At the r2SCAN+rVV10 with HSE06 band edges level, a missing Te atom (VTe) in h-gallium monotelluride (in the growth regime where the defect forms most readily) shows a formation energy with Fermi level at valence band top (charge +2) of 2.92 eV, a formation energy with Fermi level at valence band top (charge 0) of 1.97 eV, a formation energy with Fermi level at valence band top (charge -1) of 2.41 eV and a formation energy with Fermi level at valence band top (charge -2) of 3.11 eV.
At the r2SCAN+rVV10 with HSE06 band edges level, F substituting for Se (FSe) in tetradymite-type Sb₂Te₂Se (R3̄m, no. 166) (in the growth regime where the defect forms most readily) (remark: further charges may be stable) shows a formation energy with Fermi level at valence band top (charge +1) of 0.78 eV, a formation energy with Fermi level at valence band top (charge 0) of 1.13 eV and a formation energy with Fermi level at valence band top (charge -1) of 1.48 eV.